Calculated properties

PBEsol+DMFT run on PdS6Ta2 in C2/m finished: largest lasting moment of a d shell in the paramagnet = 0.017 μB, largest instantaneous moment of a d shell = 0.850 μB
PBEsol+DMFT run on Hf3Ti4C2N5 in R3m finished: largest lasting moment of a d shell in the paramagnet = 0.109 μB, largest instantaneous moment of a d shell = 1.469 μB
PBEsol+DMFT run on AlB2-type B2Hf in P6/mmm, point defect Rh_Hf, 1 in every 8 substituted finished: largest lasting moment of a d shell in the paramagnet = 0.125 μB, largest instantaneous moment of a d shell = 1.323 μB
PBEsol+DMFT run on Al2CoNi2, (001)-oriented slab, thickness: approx. 7 Å, indexing: ordered cell, substitution: Pt for outermost Ni finished: largest lasting moment of a d shell in the paramagnet = 0.228 μB, largest instantaneous moment of a d shell = 1.305 μB, mass enhancement of the quasiparticles = 1.212